First-principles data

We ran optB86b-vdW on a bilayer of GaSe-type Ga2SSe (S-Ga-Ga-Se from the bottom) in AbbA CaaC stacking (sites lettered from the bottom, anions in capitals) (remark: not checked against measurements) and found that its potential step (top vacuum minus bottom vacuum) is 510.4 mV, its interlayer shear phonon frequency with the layers treated as rigid is 14.0 cm⁻¹ and its out-of-plane rigid-layer mode frequency is 27.1 cm⁻¹.